DFT results

| Compound | Space group | Case | Theory | Remark | Result |
|---|---|---|---|---|---|
| GaAuS2 | R-3m | As_S center, 1 in 14 | AM05 | doubtful: it includes the strain energy of another functional's geometry | energy of substitution 1.77 eV |
| Sn2Ir2Ba (100) surface | P4/nmm | 9.1 Å film | r²SCAN+D3(BJ)-ATM | - | specific surface energy 1.06 J m⁻² |
| VNbO5 (010) surface | P21/m | 7.4 Å film | r2SCAN | - | ionization potential 7.15 eV |
| Pt3RuY4 | P4/mmm | neutral Ru_Y center (14-fold site), 32-atom cell, from the pure elements | HSE06 | doubtful: it includes the strain energy of another functional's geometry | E_form 3.99 eV |
| Cu5Pt2Ge | Pbam | - | PBEsol | - | theoretical Eg 0.00 eV |
| Bi3Sb3S4Te5 | P1 | freestanding sheet, 1 layer | LDA | doubtful: it includes the strain energy of another functional's geometry | formation energy -0.18 eV atom⁻¹ |
| Cd3Hg2Se5 | Cm | Sb substituting for Se (site 3 of 5), 1 in 15 | LDA | doubtful: it includes the strain energy of another functional's geometry | energy of substitution 2.10 eV |
| Hf5S8Se2 | C2/m | freestanding sheet, 1 layer | HSE06+D3(BJ) | - | theoretical direct gap Eg,dir 1.936 eV |
| Pt3Ag2 | R-3m | neutral Ag vacancy, 35-atom cell | PBEsol | - | average DOS within approximately ±0.4 eV of the Fermi level 0.865 states/eV per atom |
| HfTiNbSn | P4mm | (110) surface, 12.3 Å film | PBEsol | - | specific surface energy 1.70 J m⁻² |
| VRbO3 (010) surface | Pbcm | 11.3 Å film | BLYP | - | ionization potential 5.75 eV |
| AgCo2Nb4 | Cmmm | - | HSE06 | - | longitudinal sound velocity vl (polycrystalline) 6.082 km s⁻¹; transverse elastic wave velocity in the polycrystal 3.361 km s⁻¹; Debye temperature (elastic) 448.9 K |